Within r2SCAN+rVV10, initially bare bixbyite In2O3(111), after replacing 6.8 O per nm² by S (1.78 nm² surface cell) (remark: from a provisional projection) is found to have an arithmetic mean of the S-In ICOHP over added S atoms bonded to 3 In of -4.27 eV and a mean S-In bond order (ICOBI) for added S bonded to 3 In of 0.66.